rev-vdW-DF2 with HSE06 band edges predicts that Ru in an interstitial position in zinc blende ZnSe (using elemental reference phases for the atomic chemical potentials) (remark: a lower state may be missing; not checked against measurements) has a formation energy with Fermi level in mid gap of 3.54 eV and a most stable charge with Fermi level in mid gap of 1 e.
rev-vdW-DF2 with HSE06 band edges gives a Ta dopant on an Al site in YAG (yttrium aluminium garnet) (16a site, 6-fold coordinated by O, average neighbour distance 1.92 Å, with elemental reservoirs) (remark: not checked against measurements) a formation energy with Fermi level in mid gap of 0.56 eV and a most stable charge with Fermi level in mid gap of 2 e.
rev-vdW-DF2 with HSE06 band edges predicts that a Re dopant on a Si site in 3C-carborundum (using elemental reference phases for the atomic chemical potentials) (remark: not checked against measurements) has a formation energy with Fermi level in mid gap of 4.18 eV and a most stable charge with Fermi level in mid gap of 1 e.
rev-vdW-DF2 with HSE06 band edges gives a Ga dopant on a Si site in low quartz (silicon(IV) oxide) (using elemental reference phases for the atomic chemical potentials) (remark: not converged with the cell's size; not checked against measurements) a formation energy with Fermi level in mid gap of 3.70 eV and a most stable charge with Fermi level in mid gap of -1 e.
HSE predicts that a Fe dopant on a Ge site in tetragonal GeSi3 in P-4m2, tetragonal (ordered compound, μ_i set to the pure elements) (remark: a hybrid suits this metal reservoir poorly; not checked against measurements) has a formation energy with Fermi level in mid gap of 2.39 eV, a most stable charge with Fermi level in mid gap of 0.00 e, a formation energy with Fermi level at valence band top (charge 0) of 2.39 eV and a formation energy with Fermi level at valence band top (charge -1) of 3.00 eV.
HSE predicts that Ta on Cu's site in Cu2O in Pn-3m (with the pure elements as reservoirs) (remark: a hybrid suits this metal reservoir poorly; not checked against measurements) has a formation energy with Fermi level in mid gap of 1.30 eV, a most stable charge with Fermi level in mid gap of 1 e, a formation energy with Fermi level at valence band top (charge +3) of -0.21 eV, a formation energy with Fermi level at valence band top (charge +1) of 0.29 eV, a formation energy with Fermi level at valence band top (charge 0) of 1.49 eV and a formation energy with Fermi level at valence band top (charge -1) of 2.92 eV.
r²SCAN+rVV10 with HSE06 band edges predicts that a Cd dopant on a W site in 2H-tungsten(IV) sulfide in P63/mmc, hexagonal (using elemental reference phases for the atomic chemical potentials) (remark: not checked against measurements) has a formation energy with Fermi level in mid gap of 5.34 eV and a most stable charge with Fermi level in mid gap of -1 e.
r²SCAN+rVV10 with HSE06 band edges gives an Ir dopant on an In site in zinc blende indium monoarsenide (using elemental reference phases for the atomic chemical potentials) (remark: not checked against measurements) a formation energy with Fermi level in mid gap of 2.14 eV and a most stable charge with Fermi level in mid gap of 1 e.
r²SCAN with HSE06 band edges predicts that a Ti dopant on an In site in wurtzite indium mononitride in P63mc, hexagonal (using elemental reference phases for the atomic chemical potentials) (remark: an unsure finite-size correction; not checked against measurements) has a formation energy with Fermi level in mid gap of -4.60 eV and a most stable charge with Fermi level in mid gap of 1 e.
HSE gives interstitial Pd in α-SnO in P4/nmm (with the pure elements as reservoirs) (remark: an unsure finite-size correction; a lower state may be missing; a hybrid suits this metal reservoir poorly; not checked against measurements) a formation energy with Fermi level in mid gap of 1.10 eV, a most stable charge with Fermi level in mid gap of 0.00 e and a formation energy with Fermi level at valence band top (charge 0) of 1.10 eV.
rev-vdW-DF2 with HSE06 band edges gives a Nb dopant on a Hf site in 1T-hafnium(IV) sulfide in P-3m1, trigonal (using elemental reference phases for the atomic chemical potentials) (remark: not checked against measurements) a formation energy with Fermi level in mid gap of 1.97 eV and a most stable charge with Fermi level in mid gap of 1 e.
HSE predicts that a B dopant on a Ta site in ferroelectric lithium metatantalate in R3c, rhombohedral (using elemental reference phases for the atomic chemical potentials) (remark: a hybrid suits this metal reservoir poorly; not checked against measurements) has a formation energy with Fermi level in mid gap of 5.51 eV, a most stable charge with Fermi level in mid gap of -2 e and a formation energy with Fermi level at valence band top (charge -2) of 10.99 eV.
r²SCAN with HSE06 band edges gives an As dopant on a Ta site in B-ditantalum pentoxide in C2/c, monoclinic (using elemental reference phases for the atomic chemical potentials) (remark: not checked against measurements) a formation energy with Fermi level in mid gap of 7.31 eV and a most stable charge with Fermi level in mid gap of 0.00 e.
rev-vdW-DF2 with HSE06 band edges gives a S dopant on a N site in monoclinic ScAl7N8 in Cm, monoclinic (ordered compound, not a random alloy, Wyckoff site 2a, 4 × Al at d_avg = 1.94 Å, Δμ_i = 0 for every element i (relative to the pure element)) (remark: not converged with the cell's size; not checked against measurements) a formation energy with Fermi level in mid gap of 1.30 eV and a most stable charge with Fermi level in mid gap of 1 e.
rev-vdW-DF2 with HSE06 band edges gives Mg in an interstitial position in orthorhombic hafnium(IV) oxide (HfO2) in Pca21, orthorhombic (using elemental reference phases for the atomic chemical potentials) (remark: a lower state may be missing; not checked against measurements) a formation energy with Fermi level in mid gap of 1.42 eV and a most stable charge with Fermi level in mid gap of 2 e.
r²SCAN with HSE06 band edges predicts that a Mo dopant on a Ga site in hexagonal gallium mononitride (using elemental reference phases for the atomic chemical potentials) (remark: not checked against measurements) has a formation energy with Fermi level in mid gap of 1.84 eV and a most stable charge with Fermi level in mid gap of 1 e.
HSE predicts that a Si dopant on a Zr site in monoclinic hafnium zirconate (HfZrO4) in P21, monoclinic (ordered compound, μ_i set to the pure elements) (remark: a hybrid suits this metal reservoir poorly; not checked against measurements) has a formation energy with Fermi level in mid gap of 4.57 eV, a most stable charge with Fermi level in mid gap of 0.00 e, a formation energy with Fermi level at valence band top (charge 0) of 4.57 eV, a formation energy with Fermi level at valence band top (charge -1) of 9.51 eV and a formation energy with Fermi level at valence band top (charge -2) of 14.47 eV.
rev-vdW-DF2 with HSE06 band edges predicts that a Ru dopant on an Y site in monoclinic YAl3N4 in Cm, monoclinic (ordered compound, μ_i set to the pure elements) (remark: not checked against measurements) has a formation energy with Fermi level in mid gap of 4.12 eV and a most stable charge with Fermi level in mid gap of 1 e.
r²SCAN with HSE06 band edges gives Pt on Al's site in wurtzite AlN in P63mc (with the pure elements as reservoirs) (remark: not checked against measurements) a formation energy with Fermi level in mid gap of 7.83 eV and a most stable charge with Fermi level in mid gap of 0.00 e.
rev-vdW-DF2 with HSE06 band edges gives Cl in an interstitial position in macedonite (lead(II) titanate) (using elemental reference phases for the atomic chemical potentials) (remark: a lower state may be missing; the guest may have taken a host atom's site; not checked against measurements) a formation energy with Fermi level in mid gap of 1.94 eV and a most stable charge with Fermi level in mid gap of -1 e.
rev-vdW-DF2 with HSE06 band edges predicts that a Mg dopant on a Cd site in wurtzite cadmium monosulfide (using elemental reference phases for the atomic chemical potentials) (remark: not checked against measurements) has a formation energy with Fermi level in mid gap of -1.74 eV and a most stable charge with Fermi level in mid gap of 0.00 e.
r²SCAN+rVV10 with HSE06 band edges gives Zn in an interstitial position in alpha-diarsenic tritelluride (using elemental reference phases for the atomic chemical potentials) (remark: a lower state may be missing; not checked against measurements) a formation energy with Fermi level in mid gap of 0.06 eV and a most stable charge with Fermi level in mid gap of 2 e.
HSE gives Gd on Ge's site in zinc-blende GeSi in F-43m (with the pure elements as reservoirs) (remark: not converged with the cell's size; the guest's 4f shell is frozen; not checked against measurements) a formation energy with Fermi level in mid gap of 2.25 eV, a most stable charge with Fermi level in mid gap of -1 e, a formation energy with Fermi level at valence band top (charge +1) of 2.23 eV, a formation energy with Fermi level at valence band top (charge 0) of 2.48 eV and a formation energy with Fermi level at valence band top (charge -1) of 2.79 eV.
r²SCAN+rVV10 with HSE06 band edges gives O on N's site in h-BN in P63/mmc (with the pure elements as reservoirs) (remark: not checked against measurements) a formation energy with Fermi level in mid gap of -0.34 eV and a most stable charge with Fermi level in mid gap of 1 e.